## a-InGaZnO4 model prepared by cooling at 3 K/ps, Ga atom (bonded to 4 O; 2.60 Å from the defect) at an O vacancy (charge +2; the missing O was bonded to 2 In and 1 Ga; nearest metals In at 2.5 Å, In at 2.6 Å, Ga at 2.6 Å, Ga at 3.2 Å and Zn at 3.2 Å)
r2SCAN results
remark: not checked against measurements; a learned potential made the glass; without the cell's charged background, about 0.2 eV higher per unit of positive charge; with the core hole its sign may differ
initial-state chemical shift of the Ga 1s binding energy from its mean in the defect-free film: 0.05 eV
Ga 1s binding energy shift in the initial-state approximation, relative to the same atom without the defect: 0.31 eV